formula; symmetry; theory; atomic volume [Å3/atom]
Cu4NaSe2S2; P3m1; DFT-r2SCAN; 18.0
Ba2GeAs2; P21/c; PBEsol+D3(BJ); 29.2
SnCdO3; R3c; DFT-r2SCAN; 12.4
Al3Co4SiGe4; I-42m; PET-OMat-S (machine-learned potential); 14.8